crystal  case  theory  remark  median ΔE of the other sites relative to the lowest-energy site [eV]
an extra Cl atom in amorphous Ti35Al15N50  mean over cells  r2SCAN on a learned potential's geometries  a learned potential made the glass; too high, as those sites weren't relaxed in DFT  3.71